DFT results

formula & symmetry & method & remark & result \\
\hline
CaAuIn5 & P4/mmm & r2SCAN meta-GGA & - & density of states at the Fermi level with spin-orbit coupling 0.42 per eV per atom \\
BaPdO$_{2}$ & No. 63 & r2SCAN meta-GGA & elastically unstable & elastic stiffness constant C$_{44}$ 18.5 GPa; elastic stiffness constant C$_{55}$ -19.2 GPa; elastic stiffness constant C$_{66}$ 37.8 GPa \\
CuFeAlO4 & P4122 & r2SCAN+U & - & magnetic moment per atom 0.6 μB per atom \\
Tl3Sn2TaS6 & C2/m & r2SCAN+rVV10 & - & electric field gradient V$_{zz}$ at Sn -1.49 ×10²¹ V/m²; η of the EFG at Sn 0.95; electric field gradient V$_{zz}$ at Ta 6.60 ×10²¹ V/m²; η of the EFG at Ta 0.51; Ta NQCC (absolute value) 506 MHz; highest nuclear quadrupole resonance frequency of tantalum 106 MHz \\
Sr3AlP3 & Pnma & r2SCAN+rVV10 & - & electric field gradient V$_{zz}$ at Al -1.24 ×10²¹ V/m²; η of the EFG at Al 0.36; Al NQCC (absolute value) 4.38 MHz; highest nuclear quadrupole resonance frequency of aluminum 1.28 MHz \\
Co5Pt7 & Cm & r2SCAN meta-GGA & - & occupation n_3d per Co atom 7.6; band center ε_3d − E$_{F}$ of occupied Co states -2.85 eV; occupation n_5d per Pt atom 9.0; band center ε_5d − E$_{F}$ of occupied Pt states -3.63 eV \\
Zr$_{2}$ON$_{2}$ & No. 1 & r2SCAN shifted to the HSE06 gap & - & index of refraction at 38° to the a-axis for a wavelength of 589 nm 2.69; refractive index at 589 nm at 41° to the c axis 2.70; index of refraction at 589 nm along a principal axis tilted 26° from b 2.73 \\
KMgNiIO$_{6}$ & No. 149 & r2SCAN meta-GGA & - & effective mass of conduction electrons within the a–b plane 0.67 m_0; electron effective mass along the c axis 1.0 m_0 \\
La2SbO5F & P21/c & r2SCAN meta-GGA & - & elastic stiffness constant C$_{44}$ 57.2 GPa; elastic stiffness constant C$_{55}$ 43.3 GPa; elastic stiffness constant C$_{66}$ 67.5 GPa; elastic stiffness constant C$_{15}$ 13.1 GPa; elastic stiffness constant C$_{25}$ -9.2 GPa; elastic stiffness constant C$_{35}$ 10.9 GPa \\
La2YScS4 & P2/m & r2SCAN meta-GGA & - & average QTAIM charge of La 1.45 e; average QTAIM charge of Y 1.82 e; average QTAIM charge of Sc 1.69 e; average QTAIM charge of S -1.60 e \\
Ba4BiP2 & I-42d & r2SCAN+rVV10 & - & magnetic moment per atom 0.1 μB per atom \\
Ba3Au3Ga2 & Cmcm & r2SCAN meta-GGA & - & width of the energy range where the principal components of Re ε differ in sign 0.00 eV; mean imaginary dielectric constant ε₂ due to interband transitions at wavelengths of 800 to 2500 nm 34 \\